Computed values

Crystal  Space group  Theory  Remark  Enthalpy of formation [eV per atom]
Cd1 P1 Sb1  R3m, no. 160  LDA  doubtful: it includes the strain energy of another functional's geometry  0.16
Cr1 Pt9 Ti2  P4/mmm, no. 123  r²SCAN  doubtful: it includes the strain energy of another functional's geometry  -0.74